Simulation summary

Crystal	Space group	Theory	Ni atomic magnetic moment μ(Ni) [μB]
SnNiLiO4	Imma, no. 74	r2SCAN+U	1.02